Simulation summary

formula, symmetry, system, theory, remark, result
H elimination from adsorbed Ir(CH₂CHCH₂) to adsorbed Ir(CH₂CHCH) on Si-terminated IrSi(011) (lattice axes b < a < c) carrying 15.3 preadsorbed Si/nm², -, cell cross-section 1.57 nm^2, RPBE//rev-vdW-DF2, the surface itself rearranges; the layer is metastable; it binds differently on the clean surface, "E_TS(covered) − E_TS(clean), both relative to the gas phase -1.00 eV"
O-vacancy defect near the interface between Al₂SiO₅ and GaN(0001), -, "3.3 Å into the amorphous Al2SiO5 from interface 1, the Ga face, (0001), of GaN against Al2SiO5, at a site bonded to 2 Al + 1 Si, Fermi level at the VBM of GaN, against O2 molecules", DFT-HSE06, one site in one model; includes a wider rearrangement of the stack; not converged with the cell's size; a lower structure may be missing; not checked against measurements, ΔH_f (q = +2) 0.04 eV
polar orthorhombic (Pca21) ZrO2 with N on 1.56% of the anion sites and H on 1.56% of the anion sites, -, "stress-free, Zr32O62NH cell", r2SCAN+rVV10, -, effective number of nearest neighbors of H 2.8; mean bond distance of H to its bonded neighbours 2.182 Å
amorphous oxide of Ga and Zn in the atomic ratio 1:5, -, "Zn atom (with a share of the trapped electrons; neighbours O at 1.94, 2.01 and 2.22 Å; nearest metal Zn at 2.32 Å; 2.02 Å from the defect) at an O vacancy holding one H (charge -1; as H on metal; the missing O was bonded to 5 Zn; nearest metals Zn at 2.0 Å, Zn at 2.0 Å, Zn at 2.2 Å, Zn at 2.4 Å and Zn at 2.5 Å)", HSE06 on r2SCAN geometries, "such values missed their lab check; a learned potential made the glass; it may ionize in a larger cell; metals trap two of the electrons, and in HSE06 such forms are almost never as stable as charge +1", ⁶⁷Zn C_Q 25.3 MHz; asymmetry parameter of the nuclear quadrupole interaction 0.70
A-La₂O₃, -, "nitrogen atom occupying an oxygen lattice site complexed with an yttrium atom occupying a lanthanum lattice site (NO–YLa), charge 0, spin 1/2, on the O site with 6 La at a mean 2.73 Å, about Cs symmetry, nucleus: O with 4 La at 2.36 to 2.40 Å, 3.1 Å from the atom with the most spin", DD-PBE0 on HSE06 geometries, -, "¹⁷O A_iso -1.24 MHz; axial component of the ¹⁷O hyperfine tensor, (A∥ − A_iso)/2 -1.72 MHz; ¹⁷O quadrupolar coupling constant C_Q -0.20 MHz; spin-up minus spin-down electron count in the atom's Voronoi cell 0.011 electrons"
formation of neutral [CeF₃(OH)(H₂O)₃] plus H₂O and H⁺ from the [CeF₃(H₂O)₅]⁺ cation in water, -, -, PBE0-D3(BJ)/SMD//B3LYP-D4 with 12 explicit outer waters, the same calculation in ωB97M-V/SMD missed its lab check; the method's mean absolute error on like measurements is 2.2 log units, acidity constant pK_a at 25 °C 0.6
WOF₄(a) → WOF₃(a) + F(a) on Si-terminated t-WSi₂(112) predosed to a coverage of 5.6 I atoms/nm², -, cell cross-section 1.24 nm^2, optB88-vdW//rev-vdW-DF2, "the same calculation in rev-vdW-DF2 missed its lab check on clean surfaces' barriers; the layer has a lower arrangement that the search missed; the surface itself rearranges; the layer rearranges into a higher form than its reference, and a lower one may exist; may include a further rebuilding of the surface", energy of the activated complex relative to the reactant in the gas phase 0.49 eV
cubic ZrN, "Fm3̄m, #225", "random substitution of zirconium by ruthenium, Zr-site fraction 6%, overall site fraction 2.9/100", DFT-PBEsol, -, D_calc 7.50 g/cc; volume change relative to the perfect crystal with the same number of lattice sites (uncertainty at least 0.5 percentage points) -0.8 %
α-quartz GeO₂, -, "hafnium atom occupying a germanium lattice site complexed with a nitrogen atom occupying an oxygen lattice site (HfGe–NO), charge +1, spin 1, about C1 symmetry, nucleus: O with 1 Ge at 1.74 Å and 1 Hf at 1.92 Å, 2.76 Å from the atom with the most spin", DD-PBE0 on HSE06 geometries, -, "¹⁷O A_iso -6.25 MHz; axial component of the ¹⁷O hyperfine tensor, (A∥ − A_iso)/2 -2.96 MHz; ¹⁷O quadrupolar coupling constant C_Q -4.94 MHz; spin-up minus spin-down electron count in the atom's Voronoi cell 0.033 electrons"
HfSiO4, I41/amd, "B on Si's site next to Si on Hf's site, charge -2, spin 1/2, about Cs symmetry, nucleus: B with 4 O at 1.46 to 1.54 Å, part of the defect, 2.41 Å from the atom with the most spin", DD-PBE0 on HSE06 geometries, -, isotropic hyperfine parameter a for ¹¹B -0.57 MHz; b(¹¹B) (A∥ = a + 2b) 0.61 MHz; ¹¹B quadrupolar coupling constant C_Q 0.74 MHz; spin-up minus spin-down electron count in the atom's Voronoi cell 0.001 electrons
amorphous In-Ga oxide (In:Ga = 2:1), -, "Ga atom (neighbours O at 1.83, 1.85 and 1.87 Å; nearest metal In at 3.09 Å; 1.83 Å from the defect) with the most spin in its sphere at an O vacancy (charge +1; the missing O was bonded to 2 In and 1 Ga; nearest metals Ga at 1.8 Å, In at 2.1 Å, In at 2.3 Å, In at 3.2 Å and Ga at 3.3 Å)", LAK on r2SCAN geometries, a learned potential made the glass; the structure isn't a minimum in HSE06; it may ionize in a larger cell; this form is never the stable one in HSE06, s-orbital spin population in the atom's PAW sphere 0.081 electrons; p component of the local spin magnetization in the PAW sphere 0.066 electrons; on-site d spin population (PAW sphere) 0.009 electrons
Si-CH₃-capped amorphous SiO₂ with 4.1 groups per nm², -, "one impact of a neutral 25 eV Xe atom, incident along the normal, on a line that passes 0.98 Å from H 1.2 Å above the top and 1.54 Å from H 1.4 Å above the top, slab at 0 K, at the moment of the greatest force on the projectile", r2SCAN+rVV10 on r2SCAN geometries, "not checked against measurements; one trajectory, not a mean; a learned potential made the glass", potential energy change ΔE_pot from the resting slab and far-off projectile 6.25 eV